{"compound": "Sn2Pt3S3Se7", "space_group": "P3m1", "system": "neutral Pt-site vacancy (site 1 of 3), 45-site supercell, all Δμ = 0 relative to the elemental phases", "method": "PET-MAD-S 1.6 (machine-learned potential)", "remark": "doubtful: it includes the strain energy of another functional's geometry", "defect formation energy [eV]": 4.29}
{"compound": "ZrSn4S7Se3", "space_group": "P3m1", "system": "neutral interstitial S, 45-site supercell, all Δμ = 0 relative to the elemental phases", "method": "r2SCAN", "remark": "doubtful: it includes the strain energy of another functional's geometry", "defect formation energy [eV]": 1.28}
{"compound": "TaTi2SnS8", "space_group": "C2/m", "system": "neutral S vacancy (site 2 of 4), 24-atom cell, from the pure elements", "method": "rVV10", "defect formation energy [eV]": 2.58}
{"compound": "Na2NiVF7", "space_group": "Imma", "system": "neutral Na-site vacancy (site 1 of 2), 44-site supercell, all Δμ = 0 relative to the elemental phases", "method": "r2SCAN+rVV10", "remark": "not the ground state; doubtful: it includes the strain energy of another functional's geometry", "defect formation energy [eV]": 3.63}